Simulation summary

DFT (r2SCAN) gives calcium zirconium bismuth oxide (Ca₂ZrBiO₆) (space group P2₁/c) a volume of 13.7 Å³ per atom.